Within r²SCAN, the (100) Mn2HfAl surface (space group #225) is found to have a surface energy of 1.71 J/m².

CoRhZrTe6 (space group #11) was studied in r²SCAN+rVV10 (remark: the magnetic order is undecided), where its net moment equals 0.04 μB per atom.

YMo3O6 (space group #206) was studied in r²SCAN+U, where its shear modulus equals 62 GPa and its Young's modulus equals 167 GPa.

SrTa2P2 (space group #139) was studied in r²SCAN, where its energy of formation equals -0.87 eV per atom.

Within r²SCAN+rVV10, Au3SeF (space group #2) is found to have a density of 12.40 g/cm³, an energy above competing phases of 68 meV/atom, a cohesive energy of 3.42 eV/atom and a states at Fermi level of 0.18 per eV per atom.

NiRh3Al4 (space group #139) was studied in r²SCAN, where its calculated band gap equals 0.00 eV.

WMoO4 (space group #26) was studied in r²SCAN+U, where its volume equals 12.9 Å³ per atom.

Within r²SCAN, Cr4GaGeC2 (space group P63/mmc) (remark: the magnetic order is undecided) is found to have a largest atomic moment of 2.02 μB, a magnetisation of 0.00 T, a size of the spin polarisation at Fermi level of 0.00 % and a lead of parallel spins over the best other order of -61 meV per magnetic atom.